Simulation summary

* zinc-blende InAs (F-43m), interstitial C: DD-RSH-CAM (remark: this charge state isn't settled) minimum C–As interatomic distance in charge state +1 1.89 Å
* zinc-blende AsGa, C_Ga: HSE06 minimum C–As interatomic distance in charge state +1 2.12 Å, C dopant offset from the lattice site at q = +1 0.04 Å, minimum C–As interatomic distance in charge state 0 2.13 Å, C dopant offset from the lattice site at q = 0 0.02 Å
* CuAu-I Ga0.5Al0.5As, C_i, an ordered alloy: r2SCAN minimum C–As interatomic distance in charge state +1 1.80 Å, minimum C–As interatomic distance in charge state 0 1.85 Å, minimum C–As interatomic distance in charge state -1 1.96 Å, minimum C–Ga interatomic distance in charge state -2 1.96 Å
* alpha-As2Te3 (C2/m), C on Te's site, on the 4i site with 3 As neighbours at a mean 2.80 Å: DD-RSH-CAM (remark: this charge state isn't settled) minimum C–As interatomic distance in charge state +4 1.90 Å, C dopant offset from the lattice site at q = +4 4.62 Å, minimum C–As interatomic distance in charge state +2 1.85 Å, C dopant offset from the lattice site at q = +2 2.28 Å, minimum C–As interatomic distance in charge state 0 1.84 Å, C dopant offset from the lattice site at q = 0 2.08 Å